Within PBEsol, the lanthanum copper oxide LaCuO2 in P6_3/mmc is found to have an elastic tensor component C33 of 207.7 GPa, an elastic tensor component C44 of 9.98 GPa and a VRH Poisson's ratio of 0.391.
Within PBEsol, the cesium rubidium thallium chloride Cs2RbTlCl4 in I4/mmm is found to have an elastic tensor component C33 of 37.40 GPa, an elastic tensor component C44 of 4.01 GPa, a highest Gamma-point phonon wavenumber of the calculated cell of 137.4 1/cm, a VRH Poisson's ratio of 0.311, an isotropic aggregate VP of 2.605 km/s and a shear sound speed (polycrystalline) of 1.363 km/s.
Within PBEsol, RbInAsH in P3m1 is found to have an elastic tensor component C33 of 29.23 GPa, an elastic tensor component C44 of 18.15 GPa, a VRH Poisson's ratio of 0.240, an isotropic aggregate VP of 3.382 km/s, a shear sound speed (polycrystalline) of 1.977 km/s and a Debye temperature from elastic wave velocities of 221.6 K.
Within PBEsol, NbSi2C3 in I-4m2 is found to have an elastic tensor component C33 of 315.2 GPa, an elastic tensor component C44 of 78.48 GPa, a VRH Poisson's ratio of 0.333, an isotropic aggregate VP of 8.373 km/s, a shear sound speed (polycrystalline) of 4.194 km/s and a Debye temperature from elastic wave velocities of 619.1 K.
Within HSE06+D3(BJ), TiSTe in R-3m is found to have an elastic tensor component C33 of 66.20 GPa, an elastic tensor component C44 of 19.03 GPa and a VRH Poisson's ratio of 0.229.
Cs2Mg2Si2O7 in P-31m was studied in PBEsol, where its elastic tensor component C33 equals 254.7 GPa, its elastic tensor component C44 equals 51.72 GPa, its VRH Poisson's ratio equals 0.275, its isotropic aggregate VP equals 6.257 km/s, its shear sound speed (polycrystalline) equals 3.485 km/s and its Debye temperature from elastic wave velocities equals 493.8 K.
Pt5Sn in P-62m was studied in HSE06, where its elastic tensor component C33 equals 319.5 GPa, its elastic tensor component C44 equals 26.04 GPa, its VRH Poisson's ratio equals 0.416, its isotropic aggregate VP equals 3.933 km/s, its shear sound speed (polycrystalline) equals 1.495 km/s and its Debye temperature from elastic wave velocities equals 200.9 K.
Within PBEsol, the strontium nickel tin germanide SrNiSnGe2 in I4mm is found to have an elastic tensor component C33 of 121.2 GPa, an elastic tensor component C44 of 37.55 GPa, a Drude ħω_p (rms average over x, y and z) of 5.079 eV, a bare in-plane plasma frequency ωp,ab of 5.471 eV, a Drude plasma energy ħω_p along the c axis of 4.187 eV and a ρ × λ (directional average) of 14.48 10⁻¹⁶ Ω m².
Within HSE06, the cesium zinc bismuth fluoride CsZnBiF6 in P312 is found to have an elastic tensor component C33 of 24.58 GPa, an elastic tensor component C44 of 8.39 GPa, a VRH Poisson's ratio of 0.364, an isotropic aggregate VP of 2.809 km/s, a shear sound speed (polycrystalline) of 1.297 km/s and a Debye temperature from elastic wave velocities of 156.7 K.
Within PBEsol, Pd2Zn3 in R-3m is found to have an elastic tensor component C33 of 219.3 GPa, an elastic tensor component C44 of 38.82 GPa, a VRH Poisson's ratio of 0.369, an isotropic aggregate VP of 4.511 km/s, a shear sound speed (polycrystalline) of 2.056 km/s and a Debye temperature from elastic wave velocities of 287.5 K.
Within PBEsol, the sodium copper sulfide NaCuS in P-6m2 is found to have an elastic tensor component C33 of 55.94 GPa, an elastic tensor component C44 of 13.41 GPa, a VRH Poisson's ratio of 0.289, an isotropic aggregate VP of 4.868 km/s, a shear sound speed (polycrystalline) of 2.653 km/s and a Debye temperature from elastic wave velocities of 337.2 K.
Within PBEsol, Ti4NiCu intermetallic in P4/mmm is found to have an elastic tensor component C33 of 172.9 GPa, an elastic tensor component C44 of 88.96 GPa, a VRH Poisson's ratio of 0.315, an isotropic aggregate VP of 6.142 km/s, a shear sound speed (polycrystalline) of 3.192 km/s and a Debye temperature from elastic wave velocities of 436.3 K.
Ga2SSe2 in I41md was studied in PBEsol, where its elastic tensor component C33 equals 44.98 GPa, its elastic tensor component C44 equals 17.74 GPa, its VRH Poisson's ratio equals 0.319, its isotropic aggregate VP equals 3.234 km/s, its shear sound speed (polycrystalline) equals 1.667 km/s and its Debye temperature from elastic wave velocities equals 184.9 K.
Within rVV10, Li2HOCl in P4mm is found to have an elastic tensor component C33 of 25.36 GPa, an elastic tensor component C44 of 18.36 GPa and a VRH Poisson's ratio of 0.287.
Within LDA, Si3GeSn2 in I-4m2 is found to have an elastic tensor component C33 of 114.4 GPa, an elastic tensor component C44 of 54.49 GPa, a VRH Poisson's ratio of 0.241, a Vickers hardness (empirical model) of 6.704 GPa, an isotropic aggregate VP of 5.392 km/s and a shear sound speed (polycrystalline) of 3.151 km/s.
Within PBEsol, the strontium silver platinum germanide SrAg2PtGe in I4mm is found to have an elastic tensor component C33 of 138.3 GPa, an elastic tensor component C44 of 35.08 GPa, a Drude ħω_p (rms average over x, y and z) of 4.866 eV, a bare in-plane plasma frequency ωp,ab of 4.581 eV, a Drude plasma energy ħω_p along the c axis of 5.391 eV and a ρ × λ (directional average) of 14.08 10⁻¹⁶ Ω m².
TiMoRu3Co3 intermetallic in P4mm was studied in PBEsol, where its elastic tensor component C33 equals 387.9 GPa, its elastic tensor component C44 equals 178.9 GPa, its VRH Poisson's ratio equals 0.295, its isotropic aggregate VP equals 6.622 km/s, its shear sound speed (polycrystalline) equals 3.570 km/s and its Debye temperature from elastic wave velocities equals 511.5 K.
Within PBE0, the potassium sodium magnesium arsenide KNaMg2As2 in P4mm is found to have an elastic tensor component C33 of 39.53 GPa, an elastic tensor component C44 of 9.73 GPa, a VRH Poisson's ratio of 0.273, an isotropic aggregate VP of 4.283 km/s, a shear sound speed (polycrystalline) of 2.392 km/s and a Debye temperature from elastic wave velocities of 270.7 K.
MgTi2Ir3 intermetallic in P4/mmm was studied in PBEsol, where its elastic tensor component C33 equals 215.5 GPa, its elastic tensor component C44 equals 102.4 GPa, its VRH Poisson's ratio equals 0.286, its isotropic aggregate VP equals 4.821 km/s, its shear sound speed (polycrystalline) equals 2.638 km/s and its Debye temperature from elastic wave velocities equals 356.8 K.
NbCo2Cu intermetallic in P4/mmm was studied in HSE06 (remark: doubtful: a missing or small moment may come from starting with too little spin, or none), where its elastic tensor component C33 equals 348.2 GPa and its elastic tensor component C44 equals 133.5 GPa.
the zirconium hafnium aluminum carbide ZrHf3Al2C2 in P3m1 was studied in PBEsol, where its elastic tensor component C33 equals 259.4 GPa, its elastic tensor component C44 equals 105.2 GPa, its VRH Poisson's ratio equals 0.195, its isotropic aggregate VP equals 5.653 km/s, its shear sound speed (polycrystalline) equals 3.481 km/s and its Debye temperature from elastic wave velocities equals 449.5 K.
Within rVV10, Sn2Sb2Te5 in P-3m1 is found to have an elastic tensor component C33 of 48.70 GPa, an elastic tensor component C44 of 31.76 GPa and a VRH Poisson's ratio of 0.244.
MgLu2SiO6 in R-3 was studied in PBEsol, where its elastic tensor component C33 equals 296.8 GPa, its elastic tensor component C44 equals 59.02 GPa, its VRH Poisson's ratio equals 0.291, its isotropic aggregate VP equals 5.575 km/s, its shear sound speed (polycrystalline) equals 3.028 km/s and its Debye temperature from elastic wave velocities equals 465.5 K.
hafnium silicate in P6_3mc was studied in PBEsol, where its elastic tensor component C33 equals 147.8 GPa, its elastic tensor component C44 equals 19.39 GPa, its VRH Poisson's ratio equals 0.408, its isotropic aggregate VP equals 6.607 km/s, its shear sound speed (polycrystalline) equals 2.601 km/s and its Debye temperature from elastic wave velocities equals 308.8 K.
Within r²SCAN, the cadmium zinc telluride CdZn6Te7 in R3m is found to have an elastic tensor component C33 of 91.49 GPa, an elastic tensor component C44 of 19.73 GPa, a VRH Poisson's ratio of 0.294, an isotropic aggregate VP of 3.732 km/s, a shear sound speed (polycrystalline) of 2.014 km/s and a Debye temperature from elastic wave velocities of 216.7 K.
YCu2Al3 in P6/mmm was studied in AM05, where its elastic tensor component C33 equals 229.6 GPa, its elastic tensor component C44 equals 86.41 GPa, its VRH Poisson's ratio equals 0.208, its isotropic aggregate VP equals 6.448 km/s, its shear sound speed (polycrystalline) equals 3.915 km/s and its Debye temperature from elastic wave velocities equals 508.3 K.
Ba3Al3Ge2SbO14 in P321 was studied in PBEsol, where its elastic tensor component C33 equals 176.4 GPa, its elastic tensor component C44 equals 57.33 GPa, its VRH Poisson's ratio equals 0.304, its isotropic aggregate VP equals 5.689 km/s, its shear sound speed (polycrystalline) equals 3.020 km/s and its Debye temperature from elastic wave velocities equals 416.3 K.
Within PBEsol, the cobalt palladium silicide Co3PdSi4 in R3 is found to have an elastic tensor component C33 of 363.9 GPa, an elastic tensor component C44 of 87.64 GPa, a VRH Poisson's ratio of 0.317, an isotropic aggregate VP of 6.926 km/s, a shear sound speed (polycrystalline) of 3.589 km/s and a Debye temperature from elastic wave velocities of 532.1 K.
Within PBEsol, TaNbMo3 intermetallic in R3m is found to have an elastic tensor component C33 of 332.7 GPa, an elastic tensor component C44 of 117.3 GPa, a Drude ħω_p (rms average over x, y and z) of 6.800 eV, a bare in-plane plasma frequency ωp,ab of 7.036 eV, a Drude plasma energy ħω_p along the c axis of 6.301 eV and a ρ × λ (directional average) of 8.385 10⁻¹⁶ Ω m².
Within PBEsol, NbTi2Mo5 in I4/mmm is found to have an elastic tensor component C33 of 355.4 GPa, an elastic tensor component C44 of 42.48 GPa, a VRH Poisson's ratio of 0.377, an isotropic aggregate VP of 5.816 km/s, a shear sound speed (polycrystalline) of 2.586 km/s and a Debye temperature from elastic wave velocities of 348.5 K.
Within PBEsol, YZrCu2Al2 intermetallic in P-6m2 is found to have an elastic tensor component C33 of 121.5 GPa, an elastic tensor component C44 of 60.93 GPa, a VRH Poisson's ratio of 0.262, an isotropic aggregate VP of 5.564 km/s, a shear sound speed (polycrystalline) of 3.161 km/s and a Debye temperature from elastic wave velocities of 399.5 K.
the strontium magnesium copper silicide SrMgCu2Si2 in P-3m1 was studied in PBEsol, where its elastic tensor component C33 equals 109.9 GPa, its elastic tensor component C44 equals 42.79 GPa, its VRH Poisson's ratio equals 0.225, its isotropic aggregate VP equals 5.654 km/s, its shear sound speed (polycrystalline) equals 3.370 km/s and its Debye temperature from elastic wave velocities equals 425.1 K.